[r²SCANh] Ba2CuTaO6 (Fm-3m): r2SCANh band gap = 1.74 eV, Eg,dir − Eg (r2SCANh) = 0.07 eV